We ran DFT-r2SCAN on Zr2Co3 in Fdd2 and found that its Zr 4d PDOS at EF (states/eV/Zr atom) is 0.79 and its Co 3d PDOS at EF (states/eV/Co atom) is 0.71.
When monoclinic sodium cobalt oxide (Na3Co5O10) in Cm is calculated with r2SCAN+U, the ⟨q_Bader⟩(Na) is 0.88 e, the ⟨q_Bader⟩(Co) is 1.56 e and the ⟨q_Bader⟩(O) is -1.05 e.
We ran DFT-r2SCAN on orthorhombic Sc6SiTe2 in Pnma and found that its DOS at the Fermi level is 0.58 per eV per atom.
When tetragonal scandium cobalt nickel boride (ScCoNiB2) in I-4m2 is calculated with DFT-r2SCAN, the ρ × λ (worst axis) is 13.0 ×10⁻¹⁶ Ω m².